According to r²SCAN, Sc2NiPdGa4 (space group Amm2) has an elastic constant C<sub>11</sub> of 166 GPa, an elastic constant C<sub>12</sub> of 110 GPa, an elastic constant C<sub>13</sub> of 71.7 GPa, an elastic constant C<sub>22</sub> of 203 GPa, an elastic constant C<sub>23</sub> of 68.5 GPa and an elastic constant C<sub>33</sub> of 203 GPa.